Simulation summary

formula; space group; system; theory; result
CeBS3; Pna21; (110) surface, ending in B over 2 S; r2SCAN; m_loc of the uppermost Ce sites 0.99 μB
PtPu(001); Cmcm; terminated by PtPu over PtPu; r2SCAN; m_loc of the uppermost Pu sites 5.03 μB